Q: What does PBEsol give for Si: silicon with 1 C and 2 Si added, structure 9295be?
A: The ΔE vs. initial structure is -2.12 eV.